Computed values

crystal; symmetry; case; functional; remark; result
ScCp2Cl* + Al(CH3)2Cl* → ScCp2* + Al(CH3)2Cl2* on the Al/Sc-terminated Al3Sc(111) surface; -; -; optB88-vdW//rev-vdW-DF2; "the same calculation in rev-vdW-DF2 missed its lab check; the path may rise further; only an estimate, as no saddle converged; further bonds break past the saddle; the top lies below the separated reactants or products"; activation energy relative to the separately adsorbed reactants 0.38 eV
YAG (yttrium aluminum garnet); Ia-3d, No. 230; Hf on the Y site; r²SCAN; this charge state isn't settled; "nearest-neighbour distance d_NN of Hf (neighbour: O), charge 0 2.24 Å; off-center distance of the Hf dopant, charge state 0 0.00 Å"
Si (silicon); -; Mn–B complex (Mn_i–B_Si), charge +1, C3v symmetry, atom: the defect's B, with 4 Si and 1 Mn as neighbours; r²SCAN; -; "on-site IFC along the stiffest principal axis (rest of the lattice fixed) 15.6 eV/Å²; middle eigenvalue of the on-site force-constant matrix with all other atoms held fixed 8.66 eV/Å²; self-force constant along the softest principal axis with the rest of the lattice frozen 8.53 eV/Å²"
amorphous indium gallium zinc oxide with an atomic ratio of In:Ga:Zn = 1:1:4; -; "Zn atom (bonded to 5 O; 3.73 Å from the defect) at an O vacancy holding one H (charge -1; as H on metal; the missing O was bonded to 2 Ga and 1 Zn; nearest metals Ga at 1.8 Å, Zn at 1.9 Å, Ga at 2.7 Å, Ga at 3.1 Å and Ga at 3.4 Å)"; HSE06 on r2SCAN geometries; "such values missed their lab check; a learned potential made the glass; it may ionize in a larger cell; metals trap two of the electrons, and in HSE06 such forms are almost never as stable as charge +1"; ⁶⁷Zn quadrupolar coupling constant C_Q 14.5 MHz
am-InGaZnO4; -; "O atom (bonded to 3 In and 1 Ga; 3.56 Å from the defect) at an O vacancy holding one H (charge -1; as H on metal; the missing O was bonded to 1 In, 1 Ga and 1 Zn; nearest metals In at 1.5 Å, Ga at 1.6 Å, Ga at 2.6 Å, Ga at 3.5 Å and Ga at 3.6 Å)"; r²SCAN; "not checked against measurements; a learned potential made the glass; the structure isn't a minimum in HSE06; metals trap two of the electrons, and in HSE06 such forms are almost never as stable as charge +1; without the cell's charged background, about 0.2 eV higher per unit of positive charge; with the core hole its sign may differ"; "initial-state oxygen 1s core-electron binding energy minus its mean value in the film without defects 0.22 eV; initial-state oxygen 1s core-electron binding energy minus that of the same atom without the defect 0.02 eV"
the reaction Ru(C2H5)Cl3* → RuCl3* + C2H5* on Ru(0001); -; -; r2SCAN+rVV10//rev-vdW-DF2; this method puts whole depositions too far uphill; energy change of the surface reaction, each species adsorbed on its own 0.33 eV
pyrite-type silicon diphosphide; -; r2SCAN structure; PBEsol + Boltzmann transport with a constant mean free path; not checked against measurements; "orbital magnetoresistance with the field perpendicular to the current (three-axis average, field × mean free path = 100 T nm) 1.2 %; orbital magnetoresistance with the field perpendicular to the current (three-axis average, field × mean free path = 1000 T nm) 69 %; orbital contribution to the longitudinal magnetoresistance at Bλ = 100 T nm, averaged over x, y and z 0.34 %; orbital contribution to the longitudinal magnetoresistance at Bλ = 1000 T nm, averaged over x, y and z 5.3 %"
layer of NH adsorbates on the mixed Sc–Si termination of ScSi(010) (axis convention c < a < b); -; 1.16 nm² cell; r2SCAN+rVV10//rev-vdW-DF2; "not checked against measurements; the surface itself rearranges; lies above a mixture of thinner and denser layers in rev-vdW-DF2"; adlayer formation energy per adsorbate at 5.2/nm², with gaseous NH3 and H2 as reference states -0.61 eV
beta-Si3N4; P63/m; interstitial H next to interstitial O, net spin 1 μB at charge -2 and 0 μB at charge -3, in a metastable form at charge -3; HISS; "one charge is never the lowest (negative U); the pair isn't bound at some charges; such barriers missed their lab check, and real ones can be far lower"; "classical thermal barrier for electron capture from the 1D configuration-coordinate model, starting charge state -2 0.39 eV; Marcus electron-capture barrier, q = -2 0.35 eV"
amorphous SiO2 surface with an OH density of 4.1 nm⁻²; -; "reaction O-[C4H12NSi]* + HfCpCl3 → O-Hf(C5H5)Cl2* + [C4H12NSi]Cl (HfCpCl3 = trichloro(cyclopentadienyl)hafnium) at a full inhibitor layer of bis(dimethylamino)dimethylsilane (bound by SiMe2(NMe2)2 + H* → SiC4H12N* + C2H7N; 2.1 per nm²), less one molecule per cell,, 1.45 nm² cell, gas at 10 Pa"; transition-state theory on r2SCAN+rVV10; "not checked against measurements; one patch of a glass that a learned potential made; the reference layer relaxed to a lower form; the slab has a lower form; with estimated vibrations"; "common logarithm of the net per-site reaction rate in s⁻¹ at 150 °C, competition from other reactions ignored -14.7; common logarithm of the net per-site reaction rate in s⁻¹ at 250 °C, competition from other reactions ignored -12.1; common logarithm of the net per-site reaction rate in s⁻¹ at 350 °C, competition from other reactions ignored -10.4"
N3≡Si• dangling bond near the Si3N4/GaN(1-100) interface; -; 5.0 Å into the amorphous Si3N4 from interface 2, total charge 0, reaction: Si• + H2 → Si-H + H; HISS; "one path at one site in one model; the bonds that change differ from those named; the released atom ends up bonded, not free; an end point may not be fully relaxed; not checked against measurements"; "E_IS − E(DB⁰) − E(H2, gas) 0.62 eV; apparent activation energy relative to the separated neutral dangling bond and gas-phase H2 1.04 eV; total-energy change from separated reactants to separated products 0.65 eV"
cubic Cu (copper); Fm-3m, No. 225; Mo on a lattice site; r2SCAN + defect scattering theory; its electronic state is unsure; dρ_0/dc (c → 0) 17.8 μΩ cm per at.%
sublimation In2(C6H12NO)2(Me)4(s) → In2(C6H12NO)2(Me)4(g) (C6H12NO has SMILES CC([O-])=NC(C)(C)C); -; molecular crystal, space group P-1, hypothetical packing copied from the Al analogue; rev-vdW-DF2; "this method missed its lab check on differences between like compounds; probably too high, as the crystal has no thermal expansion or disorder"; subl. entropy (298 K, 1 bar) 260 J/(mol K)
amorphous HfO2 surface with an OH density of 6.7 nm⁻²; -; "reaction O-H* + Hf(NMe2)4 → O-Hf(NMe2)3* + HNMe2 (Hf(NMe2)4 = tetrakis(dimethylamido)hafnium) at a full inhibitor layer of (diethylamino)trimethylsilane (bound by SiMe3(NEt2) + H* → SiC3H9* + C4H11N; 2.5 per nm²), 1.19 nm² cell, gas at 10 Pa"; transition-state theory on ωB97M-V//r2SCAN+rVV10; "not checked against measurements; a surface atom is drawn up, over an unknown barrier; one patch of a glass that a learned potential made; the top may be a constrained point on the way into the layer; with estimated vibrations"; log10 of the reverse rate constant in s⁻¹ at 250 °C 3.8
amorphous indium gallium zinc oxide with an atomic ratio of In:Ga:Zn = 2:1:1; -; "O atom (bonded to 1 In, 1 Ga and 1 Zn; 2.94 Å from the defect) at an O vacancy holding one H (charge -1; as H on metal; the missing O was bonded to 2 In and 2 Zn; nearest metals Zn at 1.5 Å, Zn at 2.1 Å, In at 2.5 Å, In at 2.5 Å and In at 2.9 Å)"; LAK on r2SCAN geometries; "such values missed their lab check; a learned potential made the glass; it may ionize in a larger cell; metals trap two of the electrons, and in HSE06 such forms are almost never as stable as charge +1; includes a lasting rearrangement of the glass"; ¹⁷O QCC (C_Q) 4.86 MHz
4H-SiC(0001)/Al2O3 interface structure; -; "O atom (bonded to 1 C at 1.46 Å and 2 Al at 1.88 to 1.90 Å; 0.4 Å into the amorphous Al2O3 from the interface at the C face (000-1) of 4H-SiC) in a stack"; HSE06 ΔSCF; "atoms' shifts narrowly missed their lab check; one small model of the interface"; O 1s BE shift (reference: mean peak position inside the amorphous Al2O3 film) 0.13 eV
gaseous OiPr; -; name: isopropoxyl radical; CCSD(T)//ωB97X-D3(BJ); not checked against measurements; "vertical IP 10.14 eV; IE_ad (rearranged cation structure) 5.66 eV; VEA 1.60 eV; anion VDE 1.96 eV"
clean (100)-oriented TiN surface; -; "tetrakis(dimethylamido)hafnium adsorbed on a full inhibitor layer of butanethiol (bound by BuSH → C4H9S* + ½ H2; 5.6 per nm²), less one molecule per cell,, 1.78 nm² cell"; r2SCAN+rVV10; "not checked against measurements; its electronic state is in doubt; the reference layer relaxed to a lower form"; E_ads of the molecule (negative = bound) -0.63 eV
chromium–strontium neutral-atom pair in isolation; -; lowest electronic state found, classical scattering by the repulsive part of the potential, by centre-of-mass energy; scalar-relativistic PBE0; not checked against measurements; "diffusion cross-section Q⁽¹⁾ at E = 100 eV 3.91 Å²; diffusion cross-section Q⁽¹⁾ at E = 300 eV 2.43 Å²; diffusion cross-section Q⁽¹⁾ at E = 1000 eV 1.31 Å²; diffusion cross-section Q⁽¹⁾ at E = 3000 eV 0.650 Å²"
the aqueous cleavage of the B-O bond of B(OH)2-OSi(OH)3 (a cluster model of borosilicate glass) by HF2⁻; -; 3 further explicit waters, etchant at 1 mol/L, associative path; PBE0-D3(BJ)/SMD//B3LYP-D4; "this method missed its lab check; a lower path may exist"; "Gibbs free energy of activation ΔG‡ at 25 °C for the greatest climb from the reactants or any previously reached minimum 40.2 kJ/mol; log₁₀(k_TST/s⁻¹) per bond (25 °C, [etchant] = 1 M) 5.7"
complex-formation equilibrium Fe(C6H4O2)(H2O)4⁺ + C6H4O2²⁻ = Fe(C6H4O2)2(H2O)2⁻ + 2 H2O in aqueous medium; -; ligand, in any protonation state: catecholate; ωB97M-V/SMD//B3LYP-D4 with no outer waters; "this method missed its lab check; the method's mean absolute error on like measurements is 8.1 log units; a ligand is largely a radical, so the oxidation state is only formal"; "log10 of the association constant at 25 °C 27.6; Δ_rG⦵(25 °C) -157.3 kJ/mol"
nitrogen–platinum neutral-atom pair in isolation; -; lowest electronic state found, positive if the Pt end is positive; scalar-relativistic r2SCAN; -; "dipole moment with the atoms 1.1 Å apart -1.29 D; dipole moment with the atoms 1.2 Å apart -0.49 D; dipole moment with the atoms 1.3 Å apart 0.24 D; dipole moment with the atoms 1.4 Å apart 0.83 D; dipole moment with the atoms 1.5 Å apart 1.28 D"
5-atom Rh nucleus on a W(110) substrate; -; lowest form found, unreacted with the surface; RPBE; the same calculation in r2SCAN+rVV10 missed its lab check; "E_b/n relative to isolated adatoms (positive = attractive) 0.11 eV; binding energy of one atom to the rest of the adsorbed cluster, relative to an isolated adatom (positive if bound) 0.19 eV; E_form per atom (vs. bulk metal) -0.87 eV; average binding energy per atom of the supported cluster, free-atom reference (positive = bound) 5.86 eV; reaction energy for dissociation into adsorbed fragments of 3 and 2 atoms 0.41 eV"
Ru/o-Hf0.5Zr0.5O2/Ru stack in short circuit ((111)-oriented Pca2_1 film, (0001)-oriented metal); -; 6 cation planes thick, ordered alloy, hcp Ru strained to fit the film, abrupt single-domain model, polarization counted from cubic fluorite, polarized from bottom to top, with one added O atom in the bottom electrode, one per 45 Å², neutral cell; r2SCAN+rVV10; not checked against measurements; "formation energy of the added O (relative to O2 at 0 K, uncorrected) 0.27 eV; Bader electron transfer ΔN (defect → bottom-electrode atoms) -0.81; number of electrons donated by the defect to the top electrode's own atoms (Bader analysis) -0.02; Bader charge of the added O -0.89 e; depth of the added O past the electrode's first metal plane 1.35 Å"